PET-OMAD-S (machine-learned potential) run on Cd5SSe4 [#119] finished: elastic stiffness coefficient c44 = 21.73 GPa, Poisson's ratio ν_H in the Hill approximation = 0.371, longitudinal wave speed c_L in a polycrystal = 3.634 km/s, isotropic aggregate V_S = 1.648 km/s, Debye temperature derived from elastic moduli = 183.4 K
GFN1-xTB (tight binding) run on GaAl5P3As3 [#156] finished: elastic stiffness coefficient c44 = 28.19 GPa, Poisson's ratio ν_H in the Hill approximation = 0.290, H_V (empirical estimate) = 4.979 GPa, longitudinal wave speed c_L in a polycrystal = 5.783 km/s, isotropic aggregate V_S = 3.147 km/s, Debye temperature derived from elastic moduli = 374.7 K